Simulation summary

Compound & Symmetry & Case & expt. & Functional & Remark & Result \\
\hline
RuNi3Ge2 & No. 26 & - & - & MS-PBEl & - & computed energy band gap 0.00 eV \\
LaNiAgSi2 & P4/nmm & - & - & DFT-r2SCAN & - & DOS within ~0.4 eV of EF 0.353 states/eV per atom \\
In2GaP3 & Pmm2 & neutral In-on-P antisite (site 1 of 4), 24-atom cell, from the pure elements & - & DFT-r2SCAN & doubtful & E_f 2.76 eV \\
NbMo & Pm-3m & (110) surface, 13.6 Å film & - & WC & - & workfunction 4.20 eV \\
HfPtPdCu & No. 119 & neutral Cu_Pt, 32-atom cell & - & DFT-r2SCAN & - & DOS within ~0.4 eV of EF 0.344 states/eV per atom \\
Hg2ZnTe3(010) surface & No. 9 & 13.5 Å film & - & DFT-HSE06 & - & computed lowest direct bandgap 1.280 eV \\
W2MoSi5C8 & No. 160 & Ge_C (site 1 of 8), 12.5% Ge & - & DFT-r2SCAN & - & DOS within ~0.4 eV of EF 0.376 states/eV per atom \\
chalcopyrite CGSe & - & Hf_Cu, 1 in 8 & - & DFT-PBEsol & doubtful: the moment doesn't fit the electron count, so bands are partly filled on this k-mesh & total spin magnetic moment of the cell 1.144 Bohr magnetons; largest local spin magnetic moment μ_spin 0.283 Bohr magnetons \\
Cs2TlAs(010) surface & No. 38 & 11.2 Å film & - & DFT-HSE06 & - & E_vac − E_CBM 1.44 eV \\
CaTaAs2 & No. 166 & Si_As, 1 in 14 & - & DFT-r2SCAN & - & a-axis length 3.781 angstrom; c-axis lattice parameter 20.45 angstrom; mean distance between the dopant and its 6 nearest neighbours 2.735 angstrom; change in average atomic volume 0.035 % \\
Pt3Ni3Ge2Si4 & No. 25 & Al_Si (site 3 of 4), 1 in 16 & - & optB88-vdW & - & DOS within ~0.4 eV of EF 0.266 states/eV per atom \\
Ru2BiO6 & No. 162 & neutral Bi_i, 27-atom cell & - & HISS & - & DOS within ~0.4 eV of EF 0.190 states/eV per atom \\
Hf10Zn4AlGa & No. 65 & - & - & DFT-HSE06 & - & formation enthalpy -0.17 eV atom⁻¹ \\
spinel dimagnesium silicate & - & Mn_Mg, 1 in 16 & undoped Mg2SiO4 (forsterite, Pnma): optical gap = 7.5 eV (single crystal, onset of absorption, possibly excitonic, band gap may be higher, optical transmission) & DFT-HSE06 & - & computed largest eigenvalue gap in the neighborhood of the Fermi level 4.626 eV; computed gap between the highest occupied and lowest unoccupied levels 4.626 eV; total spin magnetic moment of the cell 5 Bohr magnetons; largest local spin magnetic moment μ_spin 4.367 Bohr magnetons \\
IrCo3Ni4 & No. 12 & neutral V_Ni (next to 5 Co, 1 Ir and 6 Ni), 32-atom cell, from the pure elements & - & optPBE-vdW & doubtful: it includes the strain energy of another functional's geometry & E_f 1.27 eV \\
Ga6N3P2As & No. 6 & Cd_Ga (site 4 of 6), 1 in 12 & - & HSE03 & - & DOS within ~0.4 eV of EF 0.067 states/eV per atom \\
SrAs & P-6m2 & neutral Sr vacancy (site 2 of 2), 32-atom cell, As-rich & - & DFT-HSE06 & doubtful: it includes the strain energy of another functional's geometry & E_f 2.43 eV \\
β-silver gallate(100) surface & - & 10.9 Å film & - & r²SCAN+rVV10 & - & E_vac − E_CBM 5.20 eV \\
Hf2Si & I4/mcm & (100) surface, 9.8 Å film & - & DFT-r2SCAN & - & workfunction 2.92 eV \\
Sc2CuS(001) surface & No. 63 & 11.2 Å film & - & DFT-HSE06 & - & DOS within ~0.2 eV of EF 0.391 states/eV per atom \\
Ti5PdSb2(100) surface & No. 140 & 10.4 Å film & - & r²SCAN+SOC & - & DOS within ~0.2 eV of EF 1.171 states/eV per atom \\
ScSeS(001) surface & No. 12 & 5.0 Å film & - & DFT-PBEsol & - & VBM depth below vacuum 5.14 eV \\
ZrTi2Sn2S10 & C2/m & sheet, 1 layer & - & HSE06+D3(BJ) & - & computed lowest direct bandgap 1.809 eV; hole conductivity effective mass (directional harmonic mean) 0.418 mₑ \\
BaMgAg(001) surface & No. 62 & 13.5 Å film & - & MACE-MPA-0 (machine-learned potential) & - & E_surf 0.41 J/m2 \\